Simulation summary

Compound	Space group	Case	Theory	Remark	Result
AlB2-type TaB2	P6/mmm	on the lattice of MoB2	rev-vdW-DF2	-	second-order elastic constant C13 260.4 GPa; second-order elastic constant C33 416.1 GPa; second-order elastic constant C44 233.5 GPa; Poisson's ratio (Hill) 0.251; isotropic aggregate V_P 6.955 km/s; v_t (polycrystal) 4.009 km/s
trigonal barium aluminum hafnium oxide BaAl2Hf2O8	P-3	on the lattice of BaAl2Ti2O8	PBEsol	-	second-order elastic constant C13 91.21 GPa; second-order elastic constant C33 130.2 GPa; second-order elastic constant C44 12.55 GPa; Poisson's ratio (Hill) 0.428; isotropic aggregate V_P 4.924 km/s; v_t (polycrystal) 1.750 km/s
rhombohedral scandium indium sulfide Sc2InS	R-3m	-	HSEsol	-	second-order elastic constant C13 67.31 GPa; second-order elastic constant C33 151.5 GPa; second-order elastic constant C44 65.66 GPa; Poisson's ratio (Hill) 0.252; isotropic aggregate V_P 5.673 km/s; v_t (polycrystal) 3.265 km/s
tetragonal MnPtNi2 intermetallic	P4/mmm	-	LDA	-	second-order elastic constant C13 189.8 GPa; second-order elastic constant C33 333.0 GPa; second-order elastic constant C44 152.0 GPa; largest single-site spin moment (m_max) 3.079 μB; magnetocrystalline anisotropy per atom (positive favours an easy axis over an easy plane) 0.588 meV/atom; E_MCA/V (easy axis positive) 8.064 MJ/m³
trigonal HgSbAs	P3m1	-	r2SCAN	-	second-order elastic constant C13 11.66 GPa; second-order elastic constant C33 8.36 GPa; second-order elastic constant C44 9.57 GPa; Poisson's ratio (Hill) 0.221; isotropic aggregate V_P 1.903 km/s; v_t (polycrystal) 1.139 km/s
tetragonal Y2PtZn intermetallic	P4/mmm	-	PBEsol	-	second-order elastic constant C13 61.93 GPa; second-order elastic constant C33 117.6 GPa; second-order elastic constant C44 41.58 GPa; Poisson's ratio (Hill) 0.304; isotropic aggregate V_P 4.028 km/s; v_t (polycrystal) 2.137 km/s
tetragonal Zn3SeTe2	I-4m2	-	PBEsol	-	second-order elastic constant C13 43.88 GPa; second-order elastic constant C33 73.81 GPa; second-order elastic constant C44 33.63 GPa; Poisson's ratio (Hill) 0.300; isotropic aggregate V_P 3.955 km/s; v_t (polycrystal) 2.112 km/s
rhombohedral ScB6As7	R3	-	r2SCAN	-	second-order elastic constant C13 68.81 GPa; second-order elastic constant C33 249.2 GPa; second-order elastic constant C44 51.60 GPa; Poisson's ratio (Hill) 0.278; isotropic aggregate V_P 6.259 km/s; v_t (polycrystal) 3.471 km/s
tetragonal Fe2CoPt2Ni intermetallic	P4mm	-	PBEsol	-	second-order elastic constant C13 174.4 GPa; second-order elastic constant C33 313.9 GPa; second-order elastic constant C44 135.4 GPa; largest single-site spin moment (m_max) 2.853 μB; Poisson's ratio (Hill) 0.294; isotropic aggregate V_P 5.245 km/s
hexagonal vanadium palladium sulfide VPdS2	P-6m2	-	r2SCAN	-	second-order elastic constant C13 66.65 GPa; second-order elastic constant C33 456.7 GPa; second-order elastic constant C44 31.81 GPa; Poisson's ratio (Hill) 0.296; isotropic aggregate V_P 5.769 km/s; v_t (polycrystal) 3.105 km/s
tetragonal MgCd4STe4	I-4m2	-	r2SCAN	-	second-order elastic constant C13 37.33 GPa; second-order elastic constant C33 52.36 GPa; second-order elastic constant C44 19.90 GPa; Poisson's ratio (Hill) 0.350; isotropic aggregate V_P 3.481 km/s; v_t (polycrystal) 1.671 km/s
tetragonal YTaN2O	P4mm	at 10 GPa	PBEsol	-	second-order elastic constant C13 144.4 GPa; second-order elastic constant C33 262.3 GPa; second-order elastic constant C44 43.33 GPa; Poisson's ratio (Hill) 0.344; isotropic aggregate V_P 5.934 km/s; v_t (polycrystal) 2.897 km/s
tetragonal Ta2WAl intermetallic	P4/mmm	-	PBEsol	-	second-order elastic constant C13 154.3 GPa; second-order elastic constant C33 312.8 GPa; second-order elastic constant C44 112.2 GPa; Poisson's ratio (Hill) 0.308; isotropic aggregate V_P 4.794 km/s; v_t (polycrystal) 2.523 km/s
rhombohedral Pb4CdS2Se3	R-3m	-	HSE06	-	second-order elastic constant C13 42.40 GPa; second-order elastic constant C33 83.58 GPa; second-order elastic constant C44 28.18 GPa; Poisson's ratio (Hill) 0.319; isotropic aggregate V_P 3.381 km/s; v_t (polycrystal) 1.743 km/s
tetragonal Lu2Co2O3Se2	I4/mmm	-	PBEsol	not the ground state	second-order elastic constant C13 43.35 GPa; second-order elastic constant C33 83.98 GPa; second-order elastic constant C44 17.25 GPa; largest single-site spin moment (m_max) 1.836 μB; Poisson's ratio (Hill) 0.311; isotropic aggregate V_P 3.841 km/s
tetragonal Au2AgSn intermetallic	P4/mmm	-	r2SCAN	-	second-order elastic constant C13 89.59 GPa; second-order elastic constant C33 168.5 GPa; second-order elastic constant C44 25.57 GPa; Poisson's ratio (Hill) 0.401
tetragonal Ag2CuAl intermetallic	P4/mmm	-	r2SCAN	-	second-order elastic constant C13 112.7 GPa; second-order elastic constant C33 128.2 GPa; second-order elastic constant C44 64.34 GPa; Poisson's ratio (Hill) 0.368; isotropic aggregate V_P 4.467 km/s; v_t (polycrystal) 2.040 km/s
trigonal titanium carbide Ti2C	P-3m1	-	HSE06	-	second-order elastic constant C13 45.87 GPa; second-order elastic constant C33 292.3 GPa; second-order elastic constant C44 31.46 GPa; Poisson's ratio (Hill) 0.290
tetragonal zirconium niobium cobalt silicide ZrNbCoSi2	I-4m2	-	PBEsol	-	second-order elastic constant C13 126.1 GPa; second-order elastic constant C33 279.9 GPa; second-order elastic constant C44 44.35 GPa; largest single-site spin moment (m_max) 1.031 μB; Poisson's ratio (Hill) 0.355; isotropic aggregate V_P 6.127 km/s
tetragonal Pd6NiBi intermetallic	P4/mmm	-	LDA	-	second-order elastic constant C13 175.8 GPa; second-order elastic constant C33 203.3 GPa; second-order elastic constant C44 70.87 GPa; largest single-site spin moment (m_max) 0.526 μB; magnetocrystalline anisotropy per atom (positive favours an easy axis over an easy plane) -0.043 meV/atom; E_MCA/V (easy axis positive) -0.471 MJ/m³
NaSrSbCl6	P312	-	r2SCAN	-	second-order elastic constant C13 13.44 GPa; second-order elastic constant C33 22.42 GPa; second-order elastic constant C44 8.40 GPa; Poisson's ratio (Hill) 0.323; isotropic aggregate V_P 3.300 km/s; v_t (polycrystal) 1.688 km/s
trigonal HfSeTe	P3m1	-	rVV10	-	second-order elastic constant C13 12.43 GPa; second-order elastic constant C33 42.17 GPa; second-order elastic constant C44 11.55 GPa; Poisson's ratio (Hill) 0.236
CoNi12Cu3	P4/mmm	-	r2SCAN	-	second-order elastic constant C13 175.0 GPa; second-order elastic constant C33 281.3 GPa; second-order elastic constant C44 138.2 GPa; largest single-site spin moment (m_max) 2.077 μB; Poisson's ratio (Hill) 0.306; isotropic aggregate V_P 5.998 km/s
rhombohedral SrIn intermetallic	R-3m	started as R-3m	HSE12s	-	second-order elastic constant C13 15.26 GPa; second-order elastic constant C33 20.45 GPa; second-order elastic constant C44 25.12 GPa; Poisson's ratio (Hill) 0.219; isotropic aggregate V_P 3.029 km/s; v_t (polycrystal) 1.817 km/s
Hf2Mn	I4/mmm	on the lattice of Ta2Mn	r2SCAN	-	second-order elastic constant C13 141.2 GPa; second-order elastic constant C33 319.0 GPa; second-order elastic constant C44 56.00 GPa; Poisson's ratio (Hill) 0.343; isotropic aggregate V_P 4.518 km/s; v_t (polycrystal) 2.208 km/s
AuScO2	R-3m	on the lattice of AgScO2	HSE06	-	second-order elastic constant C13 96.12 GPa; second-order elastic constant C33 366.1 GPa; second-order elastic constant C44 26.27 GPa; Poisson's ratio (Hill) 0.337; isotropic aggregate V_P 5.096 km/s; v_t (polycrystal) 2.527 km/s
rhombohedral sodium lithium tin chloride NaLiSn2Cl6	R3	-	PBEsol	-	second-order elastic constant C13 11.19 GPa; second-order elastic constant C33 20.58 GPa; second-order elastic constant C44 6.73 GPa; Poisson's ratio (Hill) 0.364; isotropic aggregate V_P 2.743 km/s; v_t (polycrystal) 1.267 km/s
tetragonal Sr2OPo	P4/nmm	-	PBEsol	-	second-order elastic constant C13 14.44 GPa; second-order elastic constant C33 84.01 GPa; second-order elastic constant C44 13.93 GPa; Poisson's ratio (Hill) 0.301
WGe	P4/nmm	-	r2SCAN	-	second-order elastic constant C13 142.1 GPa; second-order elastic constant C33 333.4 GPa; second-order elastic constant C44 182.9 GPa; Poisson's ratio (Hill) 0.221; isotropic aggregate V_P 5.425 km/s; v_t (polycrystal) 3.245 km/s
tetragonal Fe2NiPd intermetallic	P4/mmm	-	PBEsol	-	second-order elastic constant C13 151.4 GPa; second-order elastic constant C33 318.3 GPa; second-order elastic constant C44 124.1 GPa; largest single-site spin moment (m_max) 2.745 μB; Poisson's ratio (Hill) 0.296; isotropic aggregate V_P 5.883 km/s
trigonal AlPSiS	P3m1	-	r2SCAN+D3(BJ)	-	second-order elastic constant C13 11.02 GPa; second-order elastic constant C33 31.06 GPa; second-order elastic constant C44 7.70 GPa; Poisson's ratio (Hill) 0.243
tetragonal Mo2Ag2NiAl3 intermetallic	P4mm	-	r2SCAN	-	second-order elastic constant C13 100.6 GPa; second-order elastic constant C33 217.5 GPa; second-order elastic constant C44 68.84 GPa; largest single-site spin moment (m_max) 0.973 μB; Poisson's ratio (Hill) 0.311; isotropic aggregate V_P 5.639 km/s